Crystal	Space group	System	Method	Result
CoNiGe2(010) surface	Pmc21, orthorhombic	slab thickness = 17.6 Å	r2SCAN	average nearest-neighbour interatomic distance 2.308 angstrom; film thickness t from the outermost nuclear positions 16.33 angstrom; minimum interatomic distance 2.267 angstrom
LaSbTe	P4/nmm	(100) surface, 8.7 Å film	PBEsol	average nearest-neighbour interatomic distance 3.039 angstrom; film thickness t from the outermost nuclear positions 7.161 angstrom; minimum interatomic distance 2.927 angstrom
TaWMo	Fmm2	(010) surface, 4.6 Å film	PBE	average nearest-neighbour interatomic distance 2.618 angstrom; film thickness t from the outermost nuclear positions 2.344 angstrom; minimum interatomic distance 2.549 angstrom
Ta2Mo(001) surface	Fmmm, orthorhombic	slab thickness = 20.4 Å	PBE	average nearest-neighbour interatomic distance 2.716 angstrom; film thickness t from the outermost nuclear positions 17.87 angstrom; minimum interatomic distance 2.676 angstrom
ZrNbZn2(010) surface	Amm2, orthorhombic	slab thickness = 9.5 Å	PBE	average nearest-neighbour interatomic distance 2.639 angstrom; film thickness t from the outermost nuclear positions 7.898 angstrom; minimum interatomic distance 2.467 angstrom
TaVC2	P4/mmm	(110) surface, 10.9 Å film	PBE	average nearest-neighbour interatomic distance 2.103 angstrom; film thickness t from the outermost nuclear positions 8.812 angstrom; minimum interatomic distance 1.978 angstrom
HfSiC2	R3m	(11-20) surface, 6.6 Å film	PBE	average nearest-neighbour interatomic distance 1.929 angstrom; film thickness t from the outermost nuclear positions 5.289 angstrom; minimum interatomic distance 1.826 angstrom
In2TeSe	Cm, monoclinic	2D form, 1-layer-thick film	PBE+D3(BJ)	average nearest-neighbour interatomic distance 2.719 angstrom; z_max − z_min of the atomic positions 5.808 angstrom; lattice constant a 4.166 angstrom; lattice parameter b 21.50 angstrom